Formula & Space group & Method & Remark & Formation energy [eV/atom] \\
\hline
KRbSn2O3 & R-3m & DFT (r2SCAN) & - & -1.60 \\
RhPt$_5$ & Cmmm & DFT-PBEsol & - & -0.01 \\
Mg$_2$HgZnS$_4$ & I-42m & hybrid DFT (HSE06) & - & -1.06 \\
Si$_5$GeC$_4$ & Imm2 & DFT (r2SCAN) & - & -0.04 \\
Mo$_2$SSe$_3$ & Pmn2$_1$ & rVV10 & - & -0.69 \\
BaLaPd$_2$P$_2$ & P-3m1 & DFT (r2SCAN) & - & -1.29 \\
Y$_2$Sc$_3$GaN$_6$ & C2/m & vdW-DF-cx & doubtful: it includes the strain energy of another functional's geometry & -1.88 \\
LaAgMoWO$_8$ & I-4 & hybrid DFT (HSE06) & - & -2.27 \\
Ti$_3$Nb$_3$Ge$_4$ & Amm2 & DFT (r2SCAN) & - & -0.65 \\
PdNiAu$_2$Sn$_6$ & P2$_1$/c & hybrid DFT (HSE06) & doubtful: it includes the strain energy of another functional's geometry & -0.20 \\
Sn$_6$Ge$_2$Te$_5$Se$_3$ & Immm & DFT-PBEsol & - & -0.26 \\
FeZn$_2$Ga$_6$ & P-62m & MS-B86bl & doubtful: it includes the strain energy of another functional's geometry & 0.03 \\